Simulation summary

GaAs (space group F-43m) doped with 6.9×10²⁰ cm⁻³ Tl occupying 3.12% of the Ga sublattice, periodic array of neutral dopants, at the undoped r2SCAN lattice, no spin-orbit coupling / TASK on r2SCAN geometries (remark: not checked against measurements) / band velocity relative to the undoped band's (corrected for the array's band folding, conduction band, at the level that one electron per dopant would reach): 0.98 / spectral weight kept by the unfolded band (conduction band, at the level that one electron per dopant would reach): 92 % / share of the band on Tl (conduction band, at the level that one electron per dopant would reach): 6.8 % / share of the band on the replaced atom before doping (conduction band, at the level that one electron per dopant would reach): 1.9 %